Simulation summary

Formula  System  Functional  Remark  Result
clean Si(111)-2×2 with adatoms  band of the Si-H stretch of SiH bonded to four Si (one mode per cell) at the reacting site after the step Si2H6(g) → Si2H5* + H* (at an adatom and the nearest rest atom (bare Si and bare Si)), 1.5 nm² cell  PBEsol  the product may have lower forms  vibrational frequency in the harmonic approximation 2054 cm⁻¹
CH3/Cu(111)  0.9 nm² cell  rev-vdW-DF2  a forced packing, past saturation  mean adsorption energy (per adsorbate, negative for favorable adsorption) at a surface density of 12.2 nm⁻² -0.87 eV
gas-phase DI process e⁻ + Bi(SH)2 → 2e⁻ + Bi(SH)⁺ + SH  -  ωB97M-V//ωB97X-D3(BJ)  not checked against measurements  thermochemical reaction threshold ΔE(0 K) 9.76 eV
SrTiO3 in the perovskite structure with 1 La and 1 Al substituting for Sr and Ti, respectively, per 4 f.u.  lowest arrangement found, (111) film at -2% biaxial strain, space group P1, pseudocubic axes a ≤ b ≤ c, single domain at 0 K and fixed strain  LDA  the same calculation in r2SCAN+rVV10 missed its lab check; for one orientation of the dopants; the cell is polar, so this may be a frozen ferroelectric's response; omits the quantum motion that keeps real SrTiO3 non-polar  through-thickness large-signal dielectric constant κ for a ±1 MV/cm field swing 63.3; electric-field-induced polarisation at 1 MV/cm along the stiffer of the two film-normal directions 5.30 μC/cm2; dielectric energy storage density under 1 MV/cm perpendicular to the film for the stiffer field sign 2.59 J/cm³